Computed values

1. the reaction MoO2I2(g) + 3 CH3CH2OH(g) → Mo(s) + 3 CH3CHO(g) + 2 H2O(g) + 2 HI(g): optB88-vdW//rev-vdW-DF2 (remark: this method missed its lab check, putting depositions too far uphill) electronic reaction energy 3.43 eV, reaction free energy with each gas at 1 bar (200 °C) 0.86 eV, reaction free energy with each gas at 1 bar (300 °C) 0.43 eV, reaction free energy with each gas at 1 bar (400 °C) -0.01 eV
2. gas-phase dissociative ionization e⁻ + HfCp(NH2)3 → HfCp(NH2)2 + NH2⁺ + 2 e⁻: PBE0-D3(BJ)//ωB97X-D3(BJ) (remark: not checked against measurements) thermochemical threshold energy at 0 K 15.32 eV
3. a-In–Ga–Zn–O with cation ratio In:Ga:Zn = 10:1:1, O atom (bonded to 3 In and 1 Ga at 1.99 to 2.58 Å), melt-quench model no. 3, without defects: LAK on r²SCAN geometries (remark: such values missed their lab check; a learned potential made the glass) quadrupole coupling C_Q of ¹⁷O 2.42 MHz
4. bare RuAl(110), surface Ru atom (bonded to 6 Al and 4 Ru, and to Cl and In of the adsorbate; 0.1 Å above the adsorbate-free surface's top heavy atom) beside reacted InCl3 (split into ClIn (on Ru) and 2 × Cl (on Al and Ru)), coverage 1.00 per nm²: r²SCAN ΔSCF on r²SCAN+rVV10 geometries (remark: its lab check passed, but had no case like this; other products may be lower) core-level Ru 3d5/2 binding-energy shift (relative to the substrate's own line) 0.13 eV, initial-state part of the Ru 3d5/2 shift (relative to the substrate's own line) 0.22 eV, final-state (screening) part of the Ru 3d5/2 shift (relative to the substrate's own line) -0.09 eV
5. a-InGaZnO4 (cooling rate 270 K/ps), O atom (bonded to 1 In and 3 Zn; 3.32 Å from the defect) at an O vacancy holding one H (charge -1; as H on metal; the missing O was bonded to 1 In, 1 Ga and 2 Zn; nearest metals Zn at 1.8 Å, In at 2.0 Å, Ga at 2.2 Å, Zn at 2.3 Å and In at 3.4 Å): r2SCAN (remark: such values missed their lab check; a learned potential made the glass; it may ionize in a larger cell; metals trap two of the electrons, and in HSE06 such forms are almost never as stable as charge +1; includes a lasting rearrangement of the glass) quadrupole coupling C_Q of ¹⁷O 2.66 MHz, field-gradient asymmetry η 0.26
6. amorphous Al2O3 with 7.2 OH per nm², reaction [C4H10O3P]* + Mo(PhEt)2 → [C4H10O3P]Mo(PhEt)* + PhEt (Mo(PhEt)2 = bis(ethylbenzene)molybdenum) at a full inhibitor layer of butylphosphonic acid (bound by BuPO3H2 + OH* → PC4H10O3* + H2O; 5.4 per nm²), 1.11 nm² cell, gas at 10 Pa: transition-state theory on optB88-vdW//r²SCAN+rVV10 (remark: not checked against measurements; from a constrained structure, not a true saddle; one patch of a glass that a learned potential made; the constraint may raise the top; the reference layer relaxed to a lower form; the slab has a lower form; with estimated vibrations) log10 of the reaction probability per collision (250 °C) -34.5
7. reaction CHCHCHCC* → CHCHCH* + C2* on Si-terminated PtSi(011) (axes b < a < c): harmonic transition-state theory on optB88-vdW//rev-vdW-DF2 (remark: the same calculation in rev-vdW-DF2 missed its lab check on barriers; the surface itself rearranges) log10 of the forward rate constant in s⁻¹ (200 °C) -7.3, log10 of the forward rate constant in s⁻¹ (300 °C) -3.6, log10 of the forward rate constant in s⁻¹ (400 °C) -1.0
8. Si, substitutional Ta dopant (Ta_Si), charge state +1, off-center Ta, free-carrier scattering neglected, defect concentration 1×10²⁰ cm⁻³: r²SCAN + T-matrix and Boltzmann transport (remark: this method missed its lab check on dopants that give free carriers) mean phonon-defect scattering rate from the force-constant change alone (1 THz) 0.25 ns⁻¹, mean phonon-defect scattering rate from the force-constant change alone (1.5 THz) 1.4 ns⁻¹, mean phonon-defect scattering rate from the force-constant change alone (2 THz) 5.8 ns⁻¹, mean phonon-defect scattering rate from the force-constant change alone (3 THz) 92 ns⁻¹, mean phonon-defect scattering rate from the force-constant change alone (4 THz) 140 ns⁻¹, mean phonon-defect scattering rate from the force-constant change alone (6 THz) 100 ns⁻¹
9. gas-phase dissociative ionization e⁻ + MoCp2F → MoCp2⁺ + F + 2 e⁻: ωB97M-V//ωB97X-D3(BJ) (remark: not checked against measurements) thermochemical threshold energy at 0 K 10.35 eV
10. gas-phase dissociation WCl5(SMe2)⁺ → WCl5 + Me2S⁺: ωB97M-V//ωB97X-D3(BJ) (remark: not checked against measurements; far from the other functionals) dissociation energy at 0 K 1.34 eV
11. 2H-MoTe2 in P63/mmc, Cl in an interstitial position (Cl_i): r²SCAN+rVV10 Bader charge of the Cl atom (defect charge +1) -0.55 e, Bader charge of the Cl atom (defect charge -1) -0.67 e
12. beta-Ga2O3 in C2/m, interstitial N, net spin 2 μB at charge +1 and 1 μB at charge 0, in a metastable form at charge +1: DD-r²SCAN + one-dimensional multiphonon theory with HSE06 coupling (remark: the host also self-traps holes; such values missed their lab check badly, and real capture can be far faster) direct multiphonon capture cross-section at 300 K (hole capture at charge 0) 9e-20 cm²